FeCoNi6 (Fm-3m)
functional: r2SCAN
elastic constant C44: 148.2 GPa
largest spin moment on one atom: 3.212 μB
Poisson's ratio (Hill average): 0.285
longitudinal speed of sound in a polycrystal: 6.314 km/s
transverse speed of sound in a polycrystal: 3.463 km/s
elastic Debye temperature: 520.8 K

BaThSb2 (R-3m)
functional: MACE-MPA-0 (machine-learned potential)
elastic constant C44: 37.20 GPa
Poisson's ratio (Hill average): 0.250
longitudinal speed of sound in a polycrystal: 3.512 km/s
transverse speed of sound in a polycrystal: 2.027 km/s
elastic Debye temperature: 199.2 K